amorphous In-Zn oxide (In:Zn = 5:1), In atom (with a share of the trapped electrons; neighbours O at 2.13, 2.14 and 2.15 Å; nearest metal Zn at 2.65 Å; 4.02 Å from the defect) at interstitial H (charge -1; as a hydroxyl; nearest metals In at 2.5 Å, In at 2.6 Å, In at 2.6 Å, In at 2.8 Å and In at 2.9 Å) by HSE06 ΔSCF on r2SCAN geometries (remark: not checked against measurements; a learned potential made the glass; it may ionize in a larger cell; metals trap two of the electrons, and in HSE06 such forms are almost never as stable as charge +1; without the cell's charged background, about 0.2 eV higher per unit of positive charge) -> core-level In 3d binding-energy shift (relative to its element's mean in the defect-free film) -0.77 eV